Simulation summary

Compound & Space group & System & Functional & Remark & Result \\
\hline
Ba2SiSeS4 & Cm & - & PBEsol & doubtful & mean electron effective mass 1.01 m_e \\
ordered Zr0.75Ti0.25S2 & R-3m & ultrathin sheet, 3-layer slab & r²SCAN+D3(BJ) & - & electron affinity 5.7 eV \\
Cu2CdO4 (copper cadmium oxide) & I4_1/a & In dopant on a Cd site (InCd), 1 in every 4 substituted & PET-OMAD-S+D3(BJ) (machine-learned potential) & - & substitution energy -2.0 eV \\
MgIr8 & I4/mmm & - & SevenNet-0 (machine-learned potential) & - & elastic constant C44 88.17 GPa; Poisson's ratio (Hill average) 0.350; longitudinal speed of sound in a polycrystal 4.018 km/s; transverse speed of sound in a polycrystal 1.927 km/s; elastic Debye temperature 262.4 K \\